{"compound": "4H-SiC", "space_group": "P63mc", "system": "Mn on Si's site, 4H polytype, quasi-cubic (k) Si site, charge -1, 4 unpaired electrons, no free-carrier scattering, averaged over directions", "method": "PBEsol (partly with r2SCAN force constants) + T-matrix and Boltzmann transport", "remark": "the same calculation in r2SCAN missed its lab check on dopants that give free carriers; the defect's scattering is probably a little low; leaves out scattering by the defect's spin or reorientation; rough, as its electronic state depends on the k-points; rough, as an atom is too loosely held to be harmonic; sensitive to a small gap between the defect's levels", "lattice contribution to the thermal conductivity at room temperature with 1 × 10¹⁷ defects per cm³ [W/mK]": 422, "k_L (300 K, defect conc. 1e18 cm⁻³) [W/mK]": 393, "lattice thermal conductivity at room temperature for a defect concentration of 1 × 10¹⁹ cm⁻³ [W/mK]": 261, "κ_ph (T = 300 K, N_def = 1 × 10²⁰ cm⁻³) [W/mK]": 84.7}